First-principles data

At the SCAN level, cubic Be4GeOs [F-43m] (at the lattice parameters of Be4FeGe) shows an average DOS within approximately ±0.2 eV of the Fermi level of 0.132 states/eV per atom.
At the AM05 level, tetragonal Nb7Sn [I4/mmm] shows an average DOS within approximately ±0.2 eV of the Fermi level of 1.163 states/eV per atom.
According to r2SCAN+rVV10, NbO [P4/nmm] (on the lattice of VO) has an average DOS within approximately ±0.2 eV of the Fermi level of 0.333 states/eV per atom and a Fermi velocity averaged over the Fermi surface of 7.373 10⁵ m/s.
At the HSE06 level, orthorhombic KS4ScSn [Imma] shows an E_form of -1.16 eV per atom.